At the r2SCAN+rVV10 level, the band of the antisymmetric Al-O stretch of OH bonded to two Al (one mode per cell) at the reacting site after the step Ru(chd)(CO)3 → Ru(chd)(CO)2* + CO (chd = 1,3-cyclohexadiene) on hydroxyl-terminated α-Al$_{2}$O$_{3}$(0001) (15.3 μ-OH/nm²) (simulation cell of 1.4 nm²) (remark: the product may have lower forms) shows an average length of the bonds undergoing the stretching vibration of 1.880 Å and a bond-projected interatomic force constant in Cartesian coordinates of 6.8 eV/Å².
At the GGA-PBEsol level, the band of the O-H stretch of hydrogen-bonded OH bonded to two Hf (the lower in wavenumber of 2 such; one mode per cell) at the reacting site after the step O-H* + MoOCl4 → O-MoOCl3* + HCl on ($\bar{1}$11) facet of monoclinic HfO$_{2}$ hydroxylated to 2.3 terminal and 2.3 bridging OH sites per nm² (simulation cell of 1.3 nm²) (remark: other bonds also changed, which the equation doesn't show; the product may have lower forms) shows an average length of the bonds undergoing the stretching vibration of 1.002 Å.
At the r2SCAN+rVV10 level, the band of the Si-N stretch of NH2 bonded to Hf and Si (one mode per cell) at the reacting site after the step N-Hf(NH2)(NEtMe)2* + NH3 → N-Hf(NH2)2(NEtMe)* + HNEtMe (earlier: Hf(NEtMe)4 binds at N-H and loses NEtMe as HNEtMe, then NH3 replaces the grafted group's NEtMe with NH2, releasing HNEtMe) on β-Si$_{3}$N$_{4}$(0001) functionalized with NH$_{2}$ at 6.0/nm² and NH at 6.0/nm² (simulation cell of 1.5 nm²) (remark: the product may have lower forms) shows an average length of the bonds undergoing the stretching vibration of 1.758 Å and a bond-projected interatomic force constant in Cartesian coordinates of 17.1 eV/Å².
At the r2SCAN+rVV10 level, the band of the symmetric C-H stretch of CH2 bonded to C and Ir (one mode per cell) at the reacting site after the step Pt(MeCp)Me3 → C9H15Pt* + H* (Pt(MeCp)Me3 dissociates at a C-H bond of the ring's methyl) on p(2×2)-O on Ir(111) at a quarter monolayer in fcc hollows (simulation cell of 1.0 nm²) (remark: the product may have lower forms) shows an average length of the bonds undergoing the stretching vibration of 1.092 Å and a bond-projected interatomic force constant in Cartesian coordinates of 30.3 eV/Å².
At the GGA-PBEsol level, the band of the C-C stretch of CH3 bonded to C (the lower in wavenumber of 2 such; 2 modes per cell) at the reacting site after the step Si-H* + Ir(acac)3 → Si-Ir(acac)2* + Hacac on 2×1-reconstructed (100) face of silicon with one hydrogen atom chemisorbed on every dimer atom (simulation cell of 1.2 nm²) (remark: the product may have lower forms) shows an average length of the bonds undergoing the stretching vibration of 1.497 Å.
At the r2SCAN+rVV10 level, the band of the Al-O stretch of OH bonded to Al (mixed with the Si-O stretch of OH bonded to Al and Si; one mode per cell) at the reacting site after the step Al-O-H* + Hf(NMe2)4 → Al-O-Hf(NMe2)3* + HNMe2 (earlier: AlMe3 monomer binds at O-H and loses Me as CH4, then H2O replaces the grafted group's Me with OH, releasing CH4 (twice)) on (101)-oriented alpha-cristobalite SiO$_{2}$ with 4.9 Q3 Si-OH surface sites per nm² (simulation cell of 1.6 nm²) (remark: the product may have lower forms) shows an average length of the bonds undergoing the stretching vibration of 1.729 Å, a bond-projected interatomic force constant in Cartesian coordinates of 19.5 eV/Å² and a band composition (share of the assigned motion) of 37 %.
At the GGA-PBEsol level, the band of the C-C stretch of CH3 bonded to C (mixed with the wag of SiH2 bonded to N and O; the lower in wavenumber of 2 such; 2 modes per cell) at the reacting site before the step O-H* + O-SiH2(NEt2)* → (O)2SiH2* + HNEt2 (earlier: SiH2(NEt2)2 binds at O-H and loses NEt2 as HNEt2) on amorphous InGaZnO$_{4}$ surface with 6.9 OH groups per nm² (simulation cell of 1.2 nm²) (remark: one small patch, and a learned potential made the glass) shows an average length of the bonds undergoing the stretching vibration of 1.519 Å.
According to rev-vdW-DF2, the band of the Mo-C stretch of CH3 bonded to In and Mo (one mode per cell) at the reacting site after the step InMe3 → InMe2* + Me* on bare (110)-oriented Mo (simulation cell of 1.1 nm²) (remark: the product may have lower forms) has an average length of the bonds undergoing the stretching vibration of 2.232 Å.